Computed values

rev-vdW-DF2 predicts that the band of the symmetric N-H stretch of weakly hydrogen-bonded NH2 bonded to Si (one mode per cell) at the reacting site after the step N-H* + HfCl4 → N-HfCl3* + HCl on β-Si3N4(10-10) surface terminated with 4.5 NH2 and 4.5 NH per nm² (1.3 nm² surface cell) (remark: such values missed their lab check in r2SCAN+rVV10; the product may have lower forms) has a harmonic wavenumber of 3323 cm-1.
harmonic transition-state theory on RPBE//rev-vdW-DF2 predicts that the reaction HfCp2Cl2* + H* → HfCpCl2* + CpH* on Si-terminated HfSi(210) (axes b < c < a) (remark: the path may rise further; a lower path, on which other bonds change too, may exist; only an estimate, as no saddle converged) has a log10 of the forward rate constant in s⁻¹ (200 °C, per site at unit coverages) of -1.6, a log10 of the forward rate constant in s⁻¹ (300 °C, per site at unit coverages) of 0.9, a log10 of the forward rate constant in s⁻¹ (400 °C, per site at unit coverages) of 2.7 and a log10 of the backward rate constant in s⁻¹ (300 °C, per site at unit coverages) of 1.9.
PBEsol (partly with r2SCAN force constants) + T-matrix and Boltzmann transport gives the Ag_{Al} defect in 2H-AlN (q = +1, S = 3/2, without phonon–carrier scattering, n_def = 1×10²⁰ cm⁻³) (remark: the same calculation in r2SCAN missed its lab check on dopants that give free carriers; the defect's scattering is probably a little low; leaves out scattering by the defect's spin or reorientation; from a small supercell, whose images affect the defect strongly) a lattice thermal conductivity at 300 K (perpendicular to c) of 112 W/(m K) and a lattice thermal conductivity at 300 K (along c) of 115 W/(m K).
HSE06 hybrid DFT gives a nearest-neighbor Si_{Hf}–W_{Hf} pair in monoclinic HfO2 [P2_1/c] (total magnetic moment 1 μB for q = +1 and 2 μB for q = 0, metastable configuration at q = +1) a mass-weighted displacement ΔQ between the charge states (+1/0) of 1.71 amu^½ Å and a largest displacement of an atom between the charge states (+1/0) of 0.11 Å.
HISS gives V_Si near the Si2N2O/Si(001) interface (5.0 Å on the Si side of interface 2, site bonded to 4 Si atoms) (remark: one site in one model; one charge is only metastable; a nearby site is lower; a lower state of another sort isn't counted; the carrier is trapped on other atoms nearby; the same calculation in HSE06 missed its lab check) a transition level above valence band of Si (-1/-2) of 1.73 eV.
r2SCAN+rVV10 predicts that Hf(NMe2)4 adsorbed on bare monoclinic ZrO2(001) (adsorbed as the whole molecule, 0.93 per square nanometre) (remark: partly dissociated, with a bond stretched by over 18%; the clean slab may have lower forms) has a shortest bond from adsorbate N to surface Zr of 2.17 Å, a shortest bond from adsorbate Hf to surface O of 2.16 Å, a largest change in Hf-N bond length on adsorption of 0.372 Å and a largest change in C-N bond length on adsorption of 0.041 Å.
ωB97X-D3(BJ) predicts that the product-side complex on the gas-phase ligand-exchange pathway from RhF6 + TiCl4 to RhClF5 + TiCl3F (on the quartet potential energy surface) has a Ti-F distance (bond that the reaction forms) of 1.73 Å and a Ti-F Mayer bond order (bond that the reaction forms) of 1.11.
BEEF-vdW on rev-vdW-DF2 geometries gives an ordered monolayer of the carboxylic acid C12H25NO2 (R-COOH → RCOO* + H*, R = 11-aminoundecyl, H* on a surface anion) on bare (10-10)-oriented GaN surface (coverage 2.43 molecules nm⁻², 2 per surface cell) (remark: not checked against measurements) a reaction energy per molecule (from the uncoated surface and the gas, negative if favourable) of -3.87 eV.
LC-ωPBE-D3(BJ)/SMD//B3LYP-D4 predicts that HF attack on the germanium model cluster GeH2(GeH3)-GeH3 with Ge–Ge bond rupture in aqueous solution (with 1 more explicit water and 1 M etchant, direct path bypassing any adduct) (remark: this method missed its lab check; the change with temperature is unreliable; ωB97M-V's barriers for Ge and SiGe are far above those from measured etch rates) has a log10 of the Eyring rate per bond in s⁻¹ (80 °C, 1 mol/L of etchant) of -18.2.
r2SCAN meta-GGA predicts that a nearest-neighbor Si_{In}–V_{P} pair in zincblende InP (ground-state structure at each charge state q) has a relaxation volume (charge +1, Fermi level at the valence band top) of -22.5 Å³, a relaxation volume (charge +1, Fermi level at the conduction band bottom) of -8.8 Å³, a slope of the formation energy with tensile biaxial strain in the (001) plane (charge +1, Fermi level at the valence band top, minimum over orientations) of 68 meV/%, a slope of the formation energy with tensile biaxial strain in the (001) plane (charge +1, Fermi level at the valence band top, maximum over orientations) of 126 meV/%, a slope of the formation energy with tensile strain under uniaxial stress along [110] (charge +1, Fermi level at the valence band top, minimum over orientations) of -1 meV/% and a slope of the formation energy with tensile strain under uniaxial stress along [110] (charge +1, Fermi level at the valence band top, maximum over orientations) of 126 meV/%.
r2SCAN meta-GGA gives an O atom (bonded to 2 In and 1 Ga; 3.27 Å from the defect) at interstitial H (charge +1; as a hydroxyl; nearest metals Zn at 2.4 Å, In at 2.7 Å, In at 2.7 Å, In at 2.8 Å and Zn at 2.9 Å) in amorphous phase of In-Ga-Zn-O with 2:1:2 cation stoichiometry (remark: such values missed their lab check; a learned potential made the glass) a quadrupole coupling C_Q of ¹⁷O of 4.87 MHz and a field-gradient asymmetry η of 0.40.
r2SCAN+rVV10 gives the reaction GeH3SiH3(g) → GeH3* + SiH3* (dissociative adsorption) at neighbouring atoms of two dimers in one row (bare Si and bare Si) on otherwise H-covered Si(001)-2×1 (2.36 nm² cell) (remark: not checked against measurements) an adsorption energy before reaction (negative if bound) of -0.42 eV and a reaction energy (from the separated reactants to the product, at the best site found) of -2.74 eV.
RPBE ΔSCF on r2SCAN+rVV10 geometries predicts that an S atom (in SH; bonded to H, and to 3 W of the surface) of the adsorbed product of the step H2S → SH* + H* (H2S dissociates at a bond to H) on W(110), with half a layer of O in threefold hollows (2×1) (coverage 0.88 per nm²) (remark: its lab check passed, but had no case like this; the product may have lower forms) has a core-level S 2p3/2 binding energy (from the Fermi level, calibrated to one measured line) of 162.40 eV.
DD-PBE0 on HSE06 geometries gives the Ag_{Ge} defect in rutile GeO2 (charge -1, spin 1, about D2h symmetry, nucleus: Ge with 6 O at 1.82 to 1.93 Å, 2.91 Å from the atom with the most spin, mean of 2 alike) (remark: the isotropic part lacks core polarization) an isotropic ⁷³Ge hyperfine coupling a of 5.22 MHz and an axial ⁷³Ge hyperfine coupling b (A∥ = a + 2b) of -0.06 MHz.
RPBE on r2SCAN geometries predicts that K at an W site in a-WSi2 (average over sites) (remark: not checked against measurements; a learned potential made the glass) has a substitution energy (against bulk K and bulk W) of 4.07 eV.
HSE06 hybrid DFT predicts that Sn on C's site in 3C-SiC [F-43m] (charge +3, 3 unpaired electrons) (remark: its small supercell probably lowers the symmetry; from a small supercell, whose images affect the defect strongly) has a distance from Sn to Si (the 4 nearest Si) of 2.37 Å and a stretching force constant between Sn and Si (the 4 nearest Si) of 13.2 eV/Å².
r2SCAN meta-GGA predicts that an O atom (bonded to 2 Ga and 1 Zn; 2.87 Å from the defect) at interstitial H (charge -1; as a hydroxyl; nearest metals Zn at 2.5 Å, Ga at 2.5 Å, Zn at 2.6 Å, Zn at 2.7 Å and Zn at 3.0 Å) in amorphous Ga-Zn mixed oxide with a molar Ga-to-Zn ratio of 1:2 (remark: such values missed their lab check; a learned potential made the glass; metals trap two of the electrons, and in HSE06 such forms are almost never as stable as charge +1; includes a lasting rearrangement of the glass) has a quadrupole coupling C_Q of ¹⁷O of 5.26 MHz and a field-gradient asymmetry η of 0.38.
RPBE//r2SCAN+rVV10 predicts that the reaction Ti* + GeCl4(g) → [1 Ge in Ti's place]* + TiCl4(g) at a top Ti atom (originally bonded to 5 O) on clean (110) facet of rutile-structured TiO2 (1.15 nm² supercell) (remark: not checked against measurements; sensitive to the slab's thickness) has a reaction energy of the conversion of 0.88 eV.
rev-vdW-DF2 gives SiH4* → SiH3* + H* on Si-terminated PtSi(011) (b < a < c) with 10.1 F nm⁻² preadsorbed (supercell area of 1.58 nm²) (remark: this method missed its lab check on clean surfaces' barriers; the layer has a lower arrangement that the search missed; the surface itself rearranges; counts from the reactant's rearranged layer; the top may be too high, as its layer is in a higher form than the reactant's; may include a further rebuilding of the surface; the barrier may be too low, as DFT didn't follow the whole path) an energy of the transition state relative to the gas-phase reactant of 0.71 eV.
HSE06 hybrid DFT predicts that an H interstitial near the HfO2/GaN(0001) interface (depth 4.6 Å in amorphous HfO2 from interface 2 (N-polar (000-1) GaN/a-HfO2), q = +1: bonded to 1 O, q = -1: bonded to 3 Hf) (remark: one site in one model; a metastable level; the H stays a proton, with its electrons on the stack's own atoms; not converged with the cell's size; this method missed its lab check; includes rebonding) has a mass-weighted displacement ΔQ between the charge states (0/-1) of 15.6 amu^½ Å.
PBEsol on r2SCAN geometries predicts that the Bi_{Mo} defect in MoSi2 [I4/mmm] (chemical-potential range limited by precipitation of the pure elements or by vacancies forming spontaneously, without other compounds as competing phases) (remark: not checked against measurements; may not be converged with the cell's size) has a solution energy (Mo-rich, Bi from bulk Bi) of 7.77 eV and a solution energy (Si-rich, Bi from bulk Bi) of 5.96 eV.
RPBE at r2SCAN's lattice predicts that a nearest-neighbor Si_{La}–V_{La} pair in hexagonal La2O3 (charge -2, C1 but nearly Cs symmetry, local vibrational mode: the 3rd highest of 5) (remark: its lab check passed, but had no case like this) has a harmonic wavenumber of 793 cm-1.
r2SCAN+rVV10 predicts that a freestanding ZnO thin film with (0001) orientation and 6 cation layers derived from the wurtzite structure (P63mc) (bare surfaces) (remark: not checked against measurements; the relaxation didn't fully converge; it may have no barrier to the lower form; only metastable) has an effective coordination number in cation layer 1 (counted from the polarization's positive face) of 3.0, an effective coordination number in cation layer 2 (counted from the polarization's positive face) of 3.5, an effective coordination number in cation layer 3 (counted from the polarization's positive face) of 3.6, an effective coordination number in cation layer 4 (counted from the polarization's positive face) of 3.7, an effective coordination number in cation layer 5 (counted from the polarization's positive face) of 3.7 and an effective coordination number in cation layer 6 (counted from the polarization's positive face) of 3.5.
RPBE predicts that phosphorus at the symmetric [-111] tilt boundary Σ7 (321) of fcc iridium (solute concentration per unit boundary area: 1.21 nm⁻²) (remark: the same calculation in r2SCAN missed its lab check) has a segregation energy from its most stable site in bulk Ir (negative if bound) (most stable site) of -1.82 eV.
r2SCAN meta-GGA predicts that a Ga atom (neighbours O at 1.82, 1.85, 1.88 and 1.97 Å; nearest metal Ga at 2.82 Å; 2.32 Å from the defect) at an O vacancy (charge +2; the missing O was bonded to 4 Ga; nearest metals Ga at 2.1 Å, Ga at 2.1 Å, Ga at 2.3 Å, Ga at 2.4 Å and Ga at 3.1 Å) in amorphous Ga2O3 (a-Ga2O3) (remark: not checked against measurements; a learned potential made the glass; without the cell's charged background, about 0.2 eV higher per unit of positive charge; with the core hole its sign may differ) has an initial-state Ga 1s binding-energy shift (relative to its element's mean in the defect-free film) of 0.79 eV and an initial-state Ga 1s binding-energy shift (relative to the same atom without the defect) of 0.72 eV.
r2SCAN on HSE06 geometries predicts that La on Al's site next to Y on Al's site in alpha-Al2O3 [R-3c] (charge -1, spin 1/2, about C1 symmetry, nucleus: Al with 6 O at 1.83 to 2.01 Å, 2.98 Å from the atom with the most spin) has a quadrupole coupling eQVzz/h of ²⁷Al of -4.26 MHz and a net spin on the atom (in its Voronoi cell) of 0.003 electrons.
RPBE//r2SCAN+rVV10 predicts that the reaction N (adatom) + Sb (top layer) → N (top layer) + Sb (adatom) (incorporation of an adatom) on clean GaSb(110) (1.58 nm² cell) (remark: not checked against measurements; includes a rearrangement of the surface) has an incorporation energy (negative if favourable) of -0.81 eV.
optB88-vdW//rev-vdW-DF2 gives the reaction Al(C2H5)* + H* → Al* + C2H6* on Al/Ru-terminated RuAl(110) (remark: this method puts whole depositions too far uphill) a reaction energy (each species adsorbed separately) of 0.29 eV.
r2SCAN meta-GGA gives a-SiOₓ, x = 1.75, with a single Ga interstitial (charge state q = +3, lowest-energy site per supercell, averaged over supercells) (remark: this method missed its lab check; the glass is a bond-switching model) a distance from Ga to its nearest atom of 2.45 Å.
rev-vdW-DF2 predicts that subsurface interstitial F under the Ni-terminated δ-Ni2Si(100) surface (axes b < a < c, the most weakly bound atom of an adsorbed layer of 5.7 F atoms/nm² (3 per cell), with the others left on the surface, most stable site 2.15 to 4.3 Å deep) (remark: metastable, as a structure with a displaced host atom lies over 1 eV lower) has a vibrational frequency of F in the fixed host (lowest of three modes) of 250 cm⁻¹, a vibrational frequency of F in the fixed host (middle of three modes) of 317 cm⁻¹ and a vibrational frequency of F in the fixed host (highest of three modes) of 387 cm⁻¹.
r2SCAN meta-GGA predicts that Ag interstitial migration in TiSi2 [Cmcm] (a < c < b) has a Bader charge of Ag (at the transition state) of -0.76 e, a magnetic moment of Ag (at the transition state) of 0 μB, a relaxation volume (at the transition state) of 29.2 Å³, a shortest Ag-Si distance (at the transition state) of 2.36 Å and a shortest Ag-Ti distance (at the transition state) of 2.66 Å.
r2SCAN meta-GGA gives MnP-type NiSi with Co substituted on Ni sites at the (111) twin boundary (one solute per 1.14 nm² of GB, occupying the Ni site that is most compressed) (remark: not checked against measurements) a segregation energy from a substitutional site in bulk NiSi (negative if bound) of 0.05 eV.